Q: What does PBEsol give for Ca3 Mg1 O12 Ti4 (#6)?
A: The formation energy is -3.2 eV per atom.

Task: estimate the r2SCAN+SOC result for In1 Li2 Mg1 (#225) (remark: doubtful: it includes the strain energy of another functional's geometry).
Answer: formation energy -0.3 eV per atom

Task: estimate the AM05 result for ZrMoSi (Pnma) (remark: doubtful: it includes the strain energy of another functional's geometry).
Answer: formation energy -0.8 eV per atom

Q: What does r2SCAN give for Ru1 Se1 Sn1 (#14)?
A: The formation energy is -0.3 eV per atom.

Task: estimate the r2SCAN result for Fe1 Ta1 V1 (#125).
Answer: formation energy 0.1 eV per atom

Q: What does PBEsol give for Co1 Mo4 Ni3 Rh8 (#8)?
A: The formation energy is -0.2 eV per atom.

Q: What does r2SCAN-L give for Sn1 Ta2 W1 (#40)?
A: The formation energy is 0.0 eV per atom.

Task: estimate the PBEsol result for Ga2 Pt2 Sc1 Zn2 (#166).
Answer: formation energy -0.7 eV per atom

Q: What does PET-OMat-S (machine-learned potential) give for SrNi4P2 (P42/mnm)?
A: The formation energy is -0.6 eV per atom.

Task: estimate the OFR2 result for Ba5Mg4In4 (C2/m) (remark: doubtful: it includes the strain energy of another functional's geometry).
Answer: formation energy -0.3 eV per atom

Q: What does r2SCAN+D3(BJ)-ATM give for Cu2 Mg1 Pt1 Sc4 (#166) (remark: doubtful: it includes the strain energy of another functional's geometry)?
A: The formation energy is -0.5 eV per atom.

Q: What does r2SCAN+D3(BJ) give for As1 Bi1 Li2 Mg2 (#115) (remark: doubtful: it includes the strain energy of another functional's geometry)?
A: The formation energy is -0.7 eV per atom.

Q: What does MACE-MPA-0 (machine-learned potential) give for Al2 Cd4 Fe1 (#12)?
A: The formation energy is 0.1 eV per atom.

Task: estimate the vdW-DF3-opt2 result for Ag1 Cu1 Sb1 (#129).
Answer: formation energy 0.1 eV per atom

Q: What does rev-vdW-DF2 give for Ba1 Cu2 Si1 (#59)?
A: The formation energy is -0.2 eV per atom.

Q: What does HSE06 give for In3 Mn2 (#83) (remark: not the ground state)?
A: The formation energy is 0.0 eV per atom.